DFT results

formula, symmetry, system, functional, remark, result
h-BN, -, "Al replacing B, at the measured lattice, charge -1, spin 1/2, about Cs symmetry, nucleus: N with 2 B at 1.41 Å and 1 Al at 1.78 Å, 3.63 Å from the atom with the most spin, mean of 2 alike", HSE06, this charge is never the stable one, local p-channel spin population (PAW-sphere projection) 0.004 electrons
CaF2 (bulk), Fm-3m, etch reaction CaF2(s) + 2 pyridine(g) → CaF2(py)2(g) (py = pyridine), HSE06-D3(BJ)//r2SCAN+rVV10, only r2SCAN+rVV10 has a lab check's verdict, overall energy of reaction per atom etched 2.53 eV